DFT results

Task: estimate the DFT-r2SCAN result for diffusion of the Al self-interstitial along the coincidence interface of RuAl(110) with O-terminated α-quartz SiO2(0001) (10:6 coincidence cell, rotation angle 0°, SiO$_{2}$ strained by 1.1% and -1%) (remark: this method missed its lab check; an idealized interface; the host has moments that may be an artifact; not relaxed in its magnetic state; the defect's lowest form includes an antisite, and might come apart; the interface was relaxed in a higher electronic state).
Answer: E$_{seg}$ relative to the same defect in bulk RuAl (negative = bound) -5.38 eV

Q: What does RPBE give for diffusion of the interstitial O along the coincidence interface of RuAl(110) with N-terminated TiN(111) (13:21 coincidence cell, rotation angle 11.3°, TiN strained by 1.7% and -1.2%) (remark: the same calculation in r2SCAN missed its lab check; an idealized interface; metastable, as the host can rebuild around the defect)?
A: The E$_{seg}$ relative to the same defect in bulk RuAl (negative = bound) is -0.64 eV.